{"compound": "MnNi12Ga3", "space_group": "P4/mmm, no. 123", "method": "r2SCAN + spin-orbit coupling", "MAE/V [MJ/m³]": -0.060, "magnetic anisotropy ΔE [meV per magnetic atom]": -0.011}
{"compound": "Y2Ni2Pt5Cu", "space_group": "P4/mbm", "method": "r2SCAN + spin-orbit coupling", "MAE/V [MJ/m³]": 0.041, "magnetic anisotropy ΔE [meV per magnetic atom]": 0.021}
{"compound": "C6H8MnO4S2", "space_group": "P21212, no. 18", "method": "r2SCAN + spin-orbit coupling", "MAE/V [MJ/m³]": 0.0038, "magnetic anisotropy ΔE [meV per magnetic atom]": 0.0049}
{"compound": "Mn2Pd3Zn", "space_group": "P2/m, no. 10", "method": "r2SCAN + spin-orbit coupling", "MAE/V [MJ/m³]": 0.011, "magnetic anisotropy ΔE [meV per magnetic atom]": 0.0031}